Mg on Si's site next to interstitial C in 4H-SiC (space group P63mc) (4H polytype, charge +1, spin 1/2, on the quasi-cubic site of Si, about Cs symmetry, nucleus: Si with 4 C at 1.87 to 1.95 Å, 3.04 Å from the atom with the most spin, mean of 2 alike) was studied in PBEsol on HSE06 geometries, where its Voronoi atomic spin population ρ equals 0.016 electrons. Ir on Pb's site in rock-salt PbSe (space group Fm-3m) was studied in HSE06 + a hydrogenic model with r2SCAN's band mass (remark: spin-orbit coupling matters here, and is left out; less sure for a partly filled d or f shell; this method missed its lab check), where its E(1+/0) - E$_{VBM}$ equals 0.72 eV and its E$_{CBM}$ - E(1+/0) equals 0.00 eV. An O atom (of a hydroxyl; neighbours Ga at 1.91 Å (which has 4 O), Ga at 1.93 Å (5 O); H at 0.983 Å; 0.98 Å from the defect) at interstitial H (charge +1; as a hydroxyl; nearest metals Ga at 2.4 Å, Ga at 2.4 Å, Ga at 2.8 Å, Zn at 2.9 Å and Ga at 3.0 Å) in amorphous mixed oxide of indium, gallium and zinc in the atomic proportions 1:4:1 was studied in LAK ΔSCF on r2SCAN geometries (remark: a learned potential made the glass; without the cell's charged background, about 0.2 eV higher per unit of positive charge), where its core-electron binding energy shift ΔCEBE of O 1s from the O mean in the defect-free film equals 1.95 eV. Within LAK on r2SCAN geometries, an In atom (bonded to 6 O at 2.09 to 2.25 Å) in amorphous In2O3 (defect-free, quenched sample 7) (remark: such values missed their lab check, which had only other elements; a learned potential made the glass) is found to have a ¹¹⁵In C_Q of -116 MHz.